First-principles data

Formula & Case & Functional & Remark & Photoluminescence linewidth at 0 K for recombination of a conduction-band electron with the defect in charge state +3 [eV] & Photoluminescence linewidth at 0 K for recombination of a valence-band hole with the defect in charge state +2 [eV] \\
\hline
3C-silicon carbide & Cl replacing C (Cl(C)), net magnetization 0 μB (q = +3), 1 μB (q = +2) & DFT (r2SCAN) & such values missed their lab check & 0.27 & 0.28 \\